formula & space group & system & method & calculated band gap [eV] \\
\hline
AlInBaTe4 & P4/nbm & - & HISS+SOC & 1.62 \\
(110)-oriented Au2InSb surface & P4/mmm & slab thickness = 5.6 Å & rev-vdW-DF2 & 0.00 \\
AuPd3Fe & C2/c & - & GGA-PBEsol & 0.00 \\
(11-20)-oriented CaBSi surface & P-6m2 & slab thickness = 8.8 Å & LDA & 0.00 \\
(010)-oriented double perovskite TaAlCa2O6 surface & - & slab thickness = 10.8 Å & HSE & 4.94 \\
(11-20)-oriented TiLu2MgO6 surface & R-3 & slab thickness = 10.9 Å & GGA-PBEsol & 3.23 \\
AuPb2I7 & P-1 & - & HSE & 1.76 \\
(110)-oriented AlRhRuNb surface & P4mm & slab thickness = 8.5 Å & HSE & 0.00 \\